We ran r2SCAN on LaPtSb3 [Pbcm] and found that its average volume per atom is 26 Å³ per atom.